{"compound": "an O vacancy in amorphous In-Ga-Sn oxide (In:Ga:Sn = 4:1:1)", "system": "mean over 4 sites with 3 In around the O site", "method": "HSE", "remark": "a learned potential made the glass; probably too shallow; leaves out levels buried in the valence band; some of its traps are shallow in r2SCAN, and may ionise in a larger cell", "occupied defect-state KS energy minus CBM energy, charge 0 [eV]": -0.85}
{"compound": "V_O defect in amorphous In-Sn-Zn oxide, In/Sn/Zn = 3/1/2", "system": "site average", "method": "HSE", "remark": "a learned potential made the glass; probably too shallow; leaves out levels buried in the valence band, so may be too shallow; some of its traps are shallow in r2SCAN, and may ionise in a larger cell", "occupied defect-state KS energy minus CBM energy, charge 0 [eV]": -0.88}
{"compound": "an O vacancy in amorphous Sn-Zn oxide (Sn:Zn = 1:1)", "system": "mean over 3 sites with 1 Sn + 3 Zn around the O site", "method": "HSE", "remark": "a learned potential made the glass; probably too shallow; leaves out levels buried in the valence band; some of its traps are shallow in r2SCAN, and may ionise in a larger cell", "occupied defect-state KS energy minus CBM energy, charge 0 [eV]": -1.36}
{"compound": "H-occupied O vacancy in amorphous In-Si oxide with In:Si = 5:1", "system": "site average", "method": "HSE", "remark": "a learned potential made the glass; not checked against measurements; leaves out levels buried in the valence band, so may be too shallow; some of its traps are shallow in r2SCAN, and may ionise in a larger cell", "occupied defect-state KS energy minus CBM energy, charge -1 [eV]": -0.63}
{"compound": "oxygen vacancy (V_O) in amorphous indium titanium oxide with In:Ti = 5:1", "system": "site average", "method": "HSE", "remark": "a learned potential made the glass; probably too shallow; leaves out levels buried in the valence band, so may be too shallow; some of its traps are shallow in r2SCAN, and may ionise in a larger cell", "occupied defect-state KS energy minus CBM energy, charge 0 [eV]": -1.13}